First-principles data

When HfIr3 [Pm-3m] (r2SCAN structure) is calculated with r2SCAN meta-GGA, the ballistic conductance per unit area across the (001) plane is 0.905 ×10¹⁵ S/m², the ballistic conductance per unit area across the (110) plane is 0.874 ×10¹⁵ S/m² and the ballistic conductance per unit area across the (111) plane is 0.882 ×10¹⁵ S/m².
We ran r2SCAN meta-GGA on V2IrB2 [Pnnm] (r2SCAN structure, axes c < a < b) and found that its ballistic conductance per unit area across the (001) plane is 0.671 ×10¹⁵ S/m², its ballistic conductance per unit area across the (100) plane is 0.436 ×10¹⁵ S/m², its ballistic conductance per unit area across the (010) plane is 0.528 ×10¹⁵ S/m², its ballistic conductance per unit area across the (110) plane is 0.458 ×10¹⁵ S/m², its ballistic conductance per unit area across the (101) plane is 0.639 ×10¹⁵ S/m² and its ballistic conductance per unit area across the (011) plane is 0.663 ×10¹⁵ S/m².
We ran LAK on TiPt$_{8}$ [I4/mmm] (r2SCAN structure) and found that its ballistic conductance per unit area across the (001) plane is 1.02 ×10¹⁵ S/m², its ballistic conductance per unit area across the (100) plane is 0.949 ×10¹⁵ S/m², its ballistic conductance per unit area across the (110) plane is 0.939 ×10¹⁵ S/m², its ballistic conductance per unit area across the (101) plane is 1.02 ×10¹⁵ S/m² and its ballistic conductance per unit area across the (111) plane is 1.01 ×10¹⁵ S/m².
When CuBi [Pmma] (r2SCAN structure, axes b < a < c) is calculated with GGA-PBEsol (remark: without dispersion, so weakly bound layers or chains may lie too far apart), the ballistic conductance per unit area across the (001) plane is 0.139 ×10¹⁵ S/m², the ballistic conductance per unit area across the (100) plane is 0.527 ×10¹⁵ S/m², the ballistic conductance per unit area across the (010) plane is 0.417 ×10¹⁵ S/m², the ballistic conductance per unit area across the (110) plane is 0.468 ×10¹⁵ S/m², the ballistic conductance per unit area across the (101) plane is 0.460 ×10¹⁵ S/m² and the ballistic conductance per unit area across the (011) plane is 0.385 ×10¹⁵ S/m².